Simulation summary

According to r2SCAN+rVV10, Pd5CuTe8 in F-43m, #216 has a Cu 3d partial density of states at the Fermi level per eV per Cu atom of 0.21, a Pd 4d partial density of states at the Fermi level per eV per Pd atom of 0.43, a Te 5s partial density of states at the Fermi level per eV per Te atom of 0.052 and a Te 5p partial density of states at the Fermi level per eV per Te atom of 0.65.
According to DFT (r2SCAN), AuPt2Pd3 in P4/mmm, #123 has a Pd 4d partial density of states at the Fermi level per eV per Pd atom of 1.29, a Pt 5d partial density of states at the Fermi level per eV per Pt atom of 1.60 and an Au 5d partial density of states at the Fermi level per eV per Au atom of 0.22.